DFT results

Task: estimate the LDA on r²SCAN+rVV10 geometries result for a free-standing (001) film of 6 cation layers cut from polar orthorhombic (Pca21) Hf0.5Zr0.5O2 (polar axis c, Hf and Zr in alternate planes, 1×2 cell, with 2 × (OH⁻ added on the positive face and H⁺ added on the negative face), doped with 1 Ca for Hf and 1 O vacancy per 53 Å² cell, dopants in the outermost cation layer at the polarization's positive face) (remark: the same calculation in r2SCAN+rVV10 missed its lab check; includes a lasting rearrangement of the host; includes a rearrangement of a face with the dopants in the middle).
Answer: E_seg(Ca) vs. slab center, negative means segregation is favored -0.643 eV per Ca